Calculated properties

Compound  Space group  Case  Method  Remark  Result  observed
yavapaiite-type BaGe(PO4)2  C2/m  (11-2) surface  r2SCAN  -  surface energy γ 0.69 J/m2  -
Ag₂PbHgSe₃S  Cm  (11-1)-oriented surface  r2SCAN+rVV10  -  surface energy γ 0.40 J/m2  -
CdI2-type SnSe₂  -  -  r2SCAN+rVV10  -  magnetization M 0.00 μ_B/atom  -
hexagonal RhB  -  (10-12)-oriented surface  r2SCAN  -  ΔE_ads of undissociated H₂O at the r²SCAN level -0.57 eV  -
MgZn3Te4  I-42m  -  r2SCAN+rVV10  -  theoretical density 5.16 g/cc; energy above the lowest-energy combination of other phases 14 meV atom⁻¹; crystal binding energy relative to isolated atoms 2.75 eV per atom  -
tetragonal Y₂Ge₂O₇  -  -  G₀W₀@r2SCAN  -  theoretical electronic energy gap Eg in the G0W0 approximation 6.70 eV  -
Sc₂NiGe  P2₁/m  -  r2SCAN  -  shear modulus of elasticity 56 GPa; Young modulus 142 GPa  -
HoRhZn  Pnma  (100) surface, slab: large  r2SCAN  -  E_ads(S) from r2SCAN -2.393 eV  -
YBiTe₃  R3m  -  r2SCAN+rVV10  -  theoretical density 6.55 g/cc; energy above the lowest-energy combination of other phases 26 meV atom⁻¹; crystal binding energy relative to isolated atoms 3.83 eV per atom  YBiTe3 (Bi2Te2S type, R-3m): density = 6.7 g/cm³ (X-ray density)
Ag8GaAs7Se16  P-1  -  r2SCANh  -  volume 22.6 Å³/atom  -
RbCu₂VS₄  Ama2  -  r2SCAN+rVV10  -  E_form -0.98 eV per atom  -
NaCaLuF6  P3  -  an estimate of Ce³⁺'s light (r2SCAN+U ΔSCF and a learned potential's force constants, scaled to measurement)  -  predicted energy of the 5d–4f luminescence of Ce³⁺ 4.78 eV  -
YMoN3  Pna21  -  HSE06  -  theoretical band gap 2.09 eV  -
rocksalt TiC  -  (100)-oriented surface  r2SCAN+rVV10  -  E_vac − EF 4.67 eV  work function = 3.8 eV ((100) face)
Y₄OsTe  Pnma  -  r2SCAN+rVV10  the magnetic order is undecided  magnetization M 0.07 μ_B/atom  -
MnCo2Ga4  R-3m  (0001) surface  RPBE  -  N adsorption energy (RPBE) 1.04 eV  -
LiBeN  P2₁/c  -  r2SCAN+rVV10  -  E_form -1.02 eV per atom  -
BaIn₂P₂  P2₁/m  -  HSE06  -  hole Fermi surface complexity factor (HSE06) 1.6; minimum effective mass of holes over all directions at the HSE06 level 0.45 m₀; largest principal hole effective mass (HSE06) 1.24 m₀; min[E_VB1(k) − E_VB2(k)] for the top two valence bands near the VBM (HSE06) 0.10 eV; assured Nv*K* for holes (HSE06) 1.6; assured DOS mass md* for holes from HSE06 0.93 m₀  -
CuHg₂AlTe₄  Pmn2₁  -  HSE06  -  theoretical minimum vertical gap between the valence and conduction bands 0.95 eV  -
Rb₂Pd₃Se₄  Fddd  -  r2SCAN  -  theoretical density 5.43 g/cc; energy above the lowest-energy combination of other phases -67 meV atom⁻¹; crystal binding energy relative to isolated atoms 3.49 eV per atom  -
Zr₅Co₄Ni  P4/mmm  (101)-oriented surface  r2SCAN  -  surface energy γ 2.32 J/m2  -
Al₃₆(CN)N₃₅  Cm  -  r2SCAN  the magnetic order is undecided  maximum atomic magnetic moment μ_max 0.34 Bohr magnetons; net magnetization 0.03 T  -
Cu₂HgIn₂S₅  C222₁  neutral vacant Cu site  r2SCAN  -  total magnetic moment change ΔM upon vacancy formation 0.00 Bohr magnetons  -
Ti₂AlGe₃  Amm2  (001)-oriented surface  RPBE  on the first side of (001), next to Ge and Ti, at a higher saddle than the lowest, with the bond at 1.26 Å  RPBE energy of the N₂ dissociation transition state relative to the gas-phase molecule and clean surface 1.723 eV  -